{"formula": "GaInO₄Zn", "sg": "No. 10", "case": "rhenium substituting for gallium, Ga and Zn ordered in rows, charge +3, spin 1/2, about Cs symmetry, nucleus: Re with 5 O at 1.79 to 2.08 Å, part of the defect and with the most spin", "xc": "PBEsol on HSE06 geometries", "atomic spin population (Voronoi partitioning) [electrons]": 0.606}